According to transition-state theory on rev-vdW-DF2//r²SCAN+rVV10, the reaction Hf(OiPr)4 → Hf(OiPr)3* + OiPr* (Hf(OiPr)4 = tetraisopropoxohafnium) at a full inhibitor layer of butanethiol (bound by BuSH → C4H9* + S* + ½ H2; 2.7 per nm²), less one molecule per cell, on bare W(110) slab (supercell area 1.48 nm², p_gas = 10 Pa) (remark: not checked against measurements; a higher saddle may lie on the way; an unconfirmed saddle; the inhibitors move aside, over an unknown barrier; with estimated vibrations) has a log10 of the rate constant of the reaction from the adsorbed state in s⁻¹ (250 °C) of 4.7.

At the LAK ΔSCF on r²SCAN geometries level, a Ga atom (neighbours O at 1.87, 1.87 and 1.87 Å; H at 1.53 Å; nearest metal Zn at 3.02 Å; 1.53 Å from the defect) at an O vacancy holding one H (charge +1; as H on metal; the missing O was bonded to 1 In and 3 Zn; nearest metals Zn at 1.9 Å, Zn at 2.3 Å, In at 2.6 Å, Zn at 2.9 Å and Ga at 3.2 Å) in a-InGaZnO4 cooled at a rate of 270 × 10¹² K/s (remark: not checked against measurements; a learned potential made the glass; includes a lasting rearrangement of the glass; without the cell's charged background, about 0.2 eV higher per unit of positive charge) shows a core-level Ga 2p binding-energy shift (relative to its element's mean in the defect-free film) of -0.79 eV.

According to r²SCAN+rVV10 with HSE06 band edges, interstitial As in rhombohedral Sb2Te3 (R-3m) (in the growth that favours it most, with chemical potentials relative to the elements of 0 eV for As) (remark: an unsure finite-size correction; a lower state may be missing; not checked against measurements) has a formation energy with Fermi level at valence band top (charge -1) of 1.97 eV, a formation energy with Fermi level at valence band top (charge -3) of 3.31 eV and a formation energy with Fermi level in mid gap of 1.75 eV.

According to rev-vdW-DF2, an ordered monolayer of the alkene C20H40 (Si-H* + R-CH=CH2 → Si-CH2CH2R*, R = octadecyl) on Si(100)-(2×1), with one H on each dimer atom (3.38 molecules per nm², 2 per cell) (remark: not checked against measurements) has a reaction energy per molecule (from the uncoated surface and the gas, negative if favourable) of -2.90 eV and a reaction energy per area (from the uncoated surface and the gas, negative if favourable) of -9.8 eV/nm².